Calculated properties

GGA-PBE predicts that a neutral Sn vacancy in SnGe7 (I-42m) (32-atom cell) has an average displacement of first-nearest-neighbor atoms away from the defect site of -0.364 angstrom and a maximum atomic displacement in the host lattice of 0.377 angstrom. GGA-PBEsol predicts that Li2GeO3 (1 0 0) (Cmc21, No. 36) (4.8-Å-thick slab) has a specific surface energy of 0.6 J m-2. GGA-PBE gives chalcopyrite CuAlTe2 (1 1 0) (10.8-Å-thick slab) a specific surface energy of 0.3 J m-2. GGA-PBEsol gives L12 FeNi3 (1 1 1) (4.0-Å-thick slab) a N(E) within ~0.2 eV of E_F of 1.126 states/eV per atom and a maximum atom-resolved spin moment of 2.844 Bohr magnetons. GGA-PBEsol gives Al3InS6 (aluminum indium sulfide) (R3, No. 146) a mean atomic volume of 18 Å³ per atom. PBE+D3(BJ) gives a neutral selenium-site vacancy (site 3 of 4) in NbMoSe4 (niobium molybdenum selenide) (P-3m1, No. 164) (periodic cell with 36 atoms) (remark: doubtful) a N(E) within ~0.4 eV of E_F of 0.379 states/eV per atom. GGA-PBE predicts that the (11-20) surface of SnSi3 (P3m1) (4.1 Å film, hydrogen-capped) has an electron affinity χ of 2.9 eV. vdW-DF predicts that V substituting for Nb in NbWS4 (P-6m2) (1 in 4) has a N(E) within ~0.4 eV of E_F of 0.327 states/eV per atom, a spin polarization P close to the Fermi level of -8.82 %, a total spin moment m_s of the cell of 1.908 Bohr magnetons and a maximum atom-resolved spin moment of 1.005 Bohr magnetons. LDA gives Mg2SnSiN4 (Pc, No. 7) a directionally averaged hole effective mass (harmonic mean) of 1.123 m_0. LDA predicts that ScAlO3 (scandium aluminum oxide) (R3c, No. 161) has an E_f of -3.7 eV/atom. HSE predicts that Li2TaNbO6 (R3) has a calculated energy band gap of 5.0 eV. GGA-PBEsol predicts that cubic PtBi2 has an E_f of -0.2 eV/atom.